Calculated properties

* wurtzite-type ZnO(0001) capacitor with N-terminated HfN(111) electrodes at zero bias, monodomain ferroelectric 8 cation layers thick, rocksalt-structured HfN strained to be commensurate with it, sharp interfaces: r2SCAN+rVV10 (remark: not checked against measurements) avg. out-of-plane polar cation–anion offset (bulk) 0.63 Å
* bare W(110) slab, N atom (bonded to 3 C, and to W of the surface) of intact adsorbed NEt3, θ = 0.88 nm⁻²: PBEsol ΔSCF on r2SCAN+rVV10 geometries (remark: not checked against measurements) core-level N 1s binding-energy shift (relative to N bonded to 3 C in gaseous NEt3, after adding the adsorbate-free surface's work function) 0.74 eV